DFT results

monoclinic La₄AuTe₂Se (P2/m, #10) was studied in r2SCAN+rVV10, where its absorptive part of the interband relative permittivity at 0.5 eV equals 41, its absorptive part of the interband relative permittivity at 0.75 eV equals 31, its absorptive part of the interband relative permittivity at 1 eV equals 20, its absorptive part of the interband relative permittivity at 1.25 eV equals 15, its absorptive part of the interband relative permittivity at 1.5 eV equals 11 and its absorptive part of the interband relative permittivity at 2 eV equals 4.5.
monoclinic Nb₁₀C₇ (C2/m, #12) was studied in r2SCAN meta-GGA, where its real part of the dielectric constant at a wavelength of 633 nm equals 4.2 and its imaginary part of the dielectric function at 633 nm equals 22.
monoclinic AuC₃NH₅Cl (P2₁/m, #11) was studied in r2SCAN+rVV10, where its volume per atom equals 11.8 Å³ per atom.
Sr3Al3TaSi2O14 (P321) was studied in r2SCAN meta-GGA, where its energy above the hull (EAH) equals 0.0 meV per atom, its cohesion energy equals 6.50 eV atom⁻¹, its crystal density equals 4.55 g/cm3 and its formation energy per atom including spin-orbit coupling equals -3.320 eV atom⁻¹.
Within r2SCAN+rVV10, orthorhombic Y₃ScSb₄ (Cmmm, #65) (remark: metallic, and in good metals electrons carry most of the heat) is found to have a Pugh ratio (K/G) of 1.63, a vl of 4.57 km s⁻¹, a transverse acoustic velocity of 2.65 km s⁻¹, an average elastic wave velocity vm of 2.94 km s⁻¹, a Debye temperature TD of 287 K and a minimal lattice thermal conductivity (k_min) of 0.59 W/m-K.
Pd3AgHg2 (Cmmm) was studied in r2SCAN meta-GGA, where its ρλ along the worst axis equals 17.2 ×10⁻¹⁶ Ω m².
Within r2SCAN+rVV10, tetragonal Sr₄MnP₄ (P4₂/nmc, #137) is found to have a d(log moment)/d(log volume) of 0.67 and an inverse volume compressibility of 51.2 GPa.
rhombohedral CrAl₅ (R3̄c, #167) was studied in r2SCAN meta-GGA (remark: metallic, and in good metals electrons carry most of the heat), where its Pugh ratio (K/G) equals 1.03, its vl equals 7.33 km s⁻¹, its transverse acoustic velocity equals 4.76 km s⁻¹, its average elastic wave velocity vm equals 5.22 km s⁻¹, its Debye temperature TD equals 634 K and its minimal lattice thermal conductivity (k_min) equals 1.6 W/m-K.
Within r2SCAN meta-GGA, tetragonal Ba₅Ge₂Si (I4/mcm, #140) is found to have a calculated bandgap of 0.00 eV.
Within r2SCAN meta-GGA, Sr2PaN3 (Fddd) is found to have a Pa 6d orbital occupancy per atom of 2.2, a protactinium 6d band centre (filled states only, valence band top at zero) of -2.10 eV, a Pa 5f orbital occupancy per atom of 1.6, a protactinium 5f band centre (filled states only, valence band top at zero) of -0.97 eV, a N 2p orbital occupancy per atom of 4.2 and a nitrogen 2p band centre (filled states only, valence band top at zero) of -1.29 eV.
Re2O4Cl5 (P1) was studied in r2SCAN+rVV10, where its electron DOS effective mass equals 6.8 m_e, its conduction-band effective DOS at 300 K equals 4.5e+20 per cm³, its CB1–CB2 separation within the CBM spin channel equals 0.56 eV, its energy offset to the CBM of the other spin channel equals 0.48 eV, its effective hole mass equals 18 m_e and its hole DOS effective mass equals 11 m_e.
cubic TiRhIrIn (F4̄3m, #216) was studied in r2SCAN meta-GGA, where its ΔEf equals -0.68 eV atom⁻¹.
rhombohedral BaIrF₆ (R3̄, #148) was studied in r2SCAN meta-GGA, where its calculated bandgap equals 0.45 eV.
Within r2SCAN meta-GGA, monoclinic Mg₅Ga₂ (C2/c, #15) is found to have a ρλ along the worst axis of 31.4 ×10⁻¹⁶ Ω m².
Ta5NbW4 (P4/mmm) was studied in r2SCAN meta-GGA, where its ρλ along the worst axis equals 13.0 ×10⁻¹⁶ Ω m².
orthorhombic KAgF₃ (Pnma, #62) was studied in r2SCAN meta-GGA, where its NN Ag–F separation equals 2.08 Å and its NN K–F separation equals 2.69 Å.